First-principles data

Calculations on the potassium tantalum vanadium oxide K2TaVO6 in P4/mmm with r²SCAN yield a ΔHf of -2.63 eV atom⁻¹.
With MACE-MPA-0 (machine-learned potential), we obtain for intermetallic Ti5Co11 in P4mm a ΔHf of -0.23 eV atom⁻¹.